Computed values

Task: estimate the r2SCAN molecular dynamics result for the recoil ejection of F from the surface of initially clean Al(100) with 0.8 F atoms added per nm² (PKA: outermost F with 2 F–Al bonds to the surface, direction: outward normal, cell: 1.27 nm², temperature: 0 K) (remark: not checked against measurements; the fragment may still share charge with the slab where its flight was stopped).
Answer: outward kinetic energy of escaped fluorine (estimated, 5.873 eV recoil) 0.12 eV